{"formula": "ordered GaSe0.25S0.75", "sg": "Pm", "case": "Ga_i^×, cell size N_atoms = 32", "xc": "PBE+D4", "computed maximum bandgap in the neighbourhood of the Fermi energy [eV]": 0.585, "computed HOMO-LUMO gap [eV]": 0.019}
{"formula": "(111)-oriented BiMg3 surface", "sg": "Pm-3m", "case": "thickness t = 13.2 Å", "xc": "PBE+D3(BJ)", "work function [eV]": 3.94}
{"formula": "WReO6", "sg": "P4/mmm", "xc": "GGA-PBE", "density of states N(E) averaged over approximately EF ± 0.4 eV [states/eV per atom]": 0.167}
{"formula": "NiCo3Si4", "sg": "P21", "xc": "MACE-MPA-0 (machine-learned potential)", "volume [A^3/atom]": 10.8}
{"formula": "(11-20)-oriented ordered ZnSe0.5Te0.5 surface", "sg": "R3m", "case": "thickness t = 8.3 Å", "xc": "GGA-PBE", "conduction band minimum below the vacuum level [eV]": 3.66}
{"formula": "(11-20)-oriented Si2CGe surface", "sg": "P3m1", "case": "thickness t = 3.4 Å", "xc": "GGA-PBEsol", "mean nearest-neighbor separation [Å]": 1.983, "film thickness (nucleus to nucleus) [Å]": 2.866, "minimum interatomic distance [Å]": 1.756}
{"formula": "Ba2As2Se5", "sg": "P21", "case": "v_As^× (site 4 of 4), cell size N_atoms = 36", "xc": "LDA", "total spin moment ms of the cell [Bohr magnetons]": 0.933, "largest on-site spin moment [Bohr magnetons]": 0.300}
{"formula": "(0001)-oriented α-Ga2O3 surface", "case": "thickness t = 4.5 Å", "xc": "rev-vdW-DF2", "IP [eV]": 6.30}
{"formula": "ordered In0.75Ga0.25Te", "sg": "I-42m", "case": "Al_Ga, 1 in every 4 substituted", "xc": "r²SCAN", "lattice parameter a [Å]": 8.582, "lattice parameter c [Å]": 7.007, "mean dopant-site bond length (CN = 4) [Å]": 2.653, "change in average atomic volume [%]": 0.153}
{"formula": "(0001)-oriented InGaO3 surface", "sg": "R-3", "case": "thickness t = 18.8 Å", "xc": "GGA-PBE", "remark": "doubtful: it includes the strain energy of another functional's geometry", "surface energy σ [J/m²]": 1.03}
{"formula": "NiRuGe2", "sg": "P4/mmm", "xc": "PET-OMat-S (machine-learned potential)", "heat of formation [eV/atom]": -0.11}
{"formula": "tetragonal SiS2", "sg": "I-42d", "xc": "GGA-PBEsol", "remark": "doubtful: it includes the strain energy of another functional's geometry", "heat of formation [eV/atom]": -0.65, "expt.": "SiS2 (Ibam): formation enthalpy -250.6 kJ/mol (298 K)"}
{"formula": "Sr2ZrTiO6", "sg": "I4/m", "case": "Cl substituting for O (6-fold site), 1 in 24", "xc": "optB88-vdW", "remark": "doubtful: it includes the strain energy of another functional's geometry", "substitution energy [eV]": 3.95}
{"formula": "Ga2AlAs2Sb", "sg": "I-4m2", "case": "(100) surface, 4.2 Å film", "xc": "GGA-PBE", "surface energy σ [J/m²]": 0.45}
{"formula": "ordered Sn0.25Si0.75", "sg": "P-4m2", "case": "In_Sn, x_In = 10%", "xc": "LDA", "computed HOMO-LUMO gap [eV]": 0.000}
{"formula": "AlCsSO", "sg": "Imma", "xc": "GGA-PBE", "D_calc [g/cm^3]": 3.510, "mean nearest-neighbor separation [Å]": 2.331, "lattice parameter a [Å]": 5.931, "unit-cell parameter b [Å]": 7.317, "lattice parameter c [Å]": 9.068, "avg. distance from O to its 2 NNs [Å]": 1.727}